WC run on Ruddlesden-Popper Sr2TiO4 [I4/mmm], at 6 GPa finished: computed smallest direct gap = 2.159 eV